First-principles data

r²SCAN run on Ruddlesden–Popper Ba3Sn2O7 finished: cell volume per atom = 15 Å³/atom
r2SCAN+rVV10 run on bcc W(100) with a rutile IrO2(110) overlayer, coincidence cell 2 finished: W_sep = 5.36 J/m^2, closest atomic contact across the interface = 2.04 Å, contact potential difference (CPD) = 1.78 eV
r2SCAN+rVV10 run on TiO2(101) (P42/mnm) with a monoclinic MgV2O6(001) overlayer finished: W_sep = 1.66 J/m^2, closest atomic contact across the interface = 1.88 Å, interfacial dipole shift = -1.29 eV
r2SCAN+rVV10 with HSE06 band edges run on film of β-Ta2N(11-2-1) on zinc-blende ZnTe(110) (remark: this method failed a lab check: a barrier's change between two metals on one substrate) finished: n-SBH = 0.910 eV, p-SBH = 1.12 eV
r2SCAN+rVV10 with HSE06 band edges run on Fd-3m Si(110) on F-43m ZnSe(100), fit 2 finished: VBO (film − the substrate) = 0.852 eV, CBO (film − the substrate) = -0.373 eV [expt.: the interface of Si with ZnSe: valence band offset = 1.25 eV (in size, amorphous Si on cleaved ZnSe, photoemission), conduction band offset = 0.22 eV (ZnSe's edge is the higher, amorphous Si on cleaved ZnSe, photoemission)]
r2SCAN+rVV10 run on hexagonal WSe2(0001) with a hexagonal K3As(0001) overlayer finished: W_sep = 0.358 J/m^2, closest atomic contact across the interface = 3.36 Å, interfacial dipole shift = -1.82 eV
r2SCAN+rVV10 run on chalcopyrite CuInTe2(001) with a tetragonal BaTiO3(100) overlayer finished: closest atomic contact across the interface = 2.17 Å
r2SCAN+rVV10 run on trigonal Nd2O2S(0001) with a fcc Cu(111) overlayer (remark: this method failed a lab check: work of separation) finished: W_sep = 1.07 J/m^2
r2SCAN+rVV10 run on chalcopyrite CaGeN2(001) with a zinc-blende BeTe(100) overlayer finished: W_sep = 2.57 J/m^2, closest atomic contact across the interface = 1.65 Å, interfacial dipole shift = 3.03 eV
r2SCAN+rVV10 with HSE06 band edges run on ML HfS2/Ti(11-20) (remark: the sheet didn't stay whole; this method failed a lab check: a barrier's change between two contacts, against spectra) finished: n-SBH = 0.645 eV, p-SBH = 1.41 eV
r2SCAN+rVV10 with HSE06 band edges run on cubic CsBr(110) on top of cubic InAs(110) finished: VBO (film − the substrate) = -2.64 eV, CBO (film − the substrate) = 2.64 eV
r2SCAN+rVV10 with HSE06 band edges run on trigonal HfS2(0001) on top of SiO2(101) (P41212) finished: VBO (film − the substrate) = 2.82 eV, CBO (film − the substrate) = -2.89 eV